Calculated properties

With rev-vdW-DF2, we obtain for atomic O on the Rh(111) surface (the most weakly bound atom of an adsorbed layer of 10.6 O atoms/nm² (6 per cell), with the others left on the surface, most stable site) a height of O above the clean surface's top atoms of 1.36 Å, a distance from O to the nearest Rh of 1.99 Å, a distance from O to the nearest other O of the layer of 2.88 Å and a Bader charge of O of -0.66 e.

With optB88-vdW//r²SCAN+rVV10, we obtain for the reaction O-H* + Hf(NMe2)4 → O-Hf(NMe2)3* + HNMe2 (Hf(NMe2)4 = tetrakis(dimethylamido)hafnium) at a full inhibitor layer of ethanol (bound by EtOH + OH* → C2H5O* + H2O; 5.9 per nm²), less one molecule per cell, on amorphous HfO2 with 6.7 OH per nm² (1.19 nm² cell) (remark: not checked against measurements; an unconfirmed saddle; one patch of a glass that a learned potential made) a transition-state energy (relative to the separated reactants) of -0.13 eV, an activation barrier (from the adsorbed state) of 0.97 eV and a shift of the transition-state energy by the inhibitor (inhibited less uninhibited surface, each at its best site) of 1.88 eV.

With rev-vdW-DF2, we obtain for SiH3SiH2 adsorbed on the Si-terminated Mo5Si3(110) surface a shortest bond from adsorbate Si to surface Mo of 2.49 Å, a shortest bond from adsorbate H to surface Mo of 1.86 Å, a longest Si-H bond length within the adsorbate of 1.63 Å and a Si-Si bond length within the adsorbate of 2.35 Å.

With r²SCAN+rVV10, we obtain for the reaction SiH4(g) → SiH3* + H* (dissociative adsorption) at the two atoms of one dimer (bare Si and bare Si) on H-terminated Si(001)-(2×1) except at the reaction site (slab model with a 2.36 nm² lateral cell) (remark: not checked against measurements) an adsorption energy before reaction (negative if bound) of -0.30 eV and a reaction energy (from the separated reactants to the product) of -2.36 eV.